Simulation summary

[DFT (r2SCAN)] monoclinic zinc diarsenide, Au_Zn (site 1 of 2), on 1 of 16 sublattice sites: ΔE_sub = 1.12 eV